First-principles data

We ran GGA-PBEsol on the band of the O-H stretch of weakly hydrogen-bonded OH bonded to Ru and Si (one mode per cell) at the reacting site after the step Ru(chd)(CO)3 → Ru(chd)(CO)2* + CO (chd = 1,3-cyclohexadiene) on α-cristobalite SiO2(101) with 4.9 single silanols per nm² (1.6 nm² cell) (remark: not checked against measurements; the product may have lower forms) and found that its infrared intensity (per cell, field normal to the surface) is 1.2 km/mol.